An O atom (bonded to 1 In and 2 Ga; 3.87 Å from the defect) at interstitial H (charge -1; as a hydroxyl; nearest metals Ga at 2.4 Å, Ga at 2.6 Å, Zn at 2.9 Å, In at 2.9 Å and Zn at 3.0 Å) in InGaZnO4 in the amorphous state was studied in HSE06 on r²SCAN geometries (remark: such values missed their lab check; a learned potential made the glass; it may ionize in a larger cell; metals trap two of the electrons, and in HSE06 such forms are almost never as stable as charge +1; includes a lasting rearrangement of the glass), where its ¹⁷O QCC (C_Q) equals 5.52 MHz.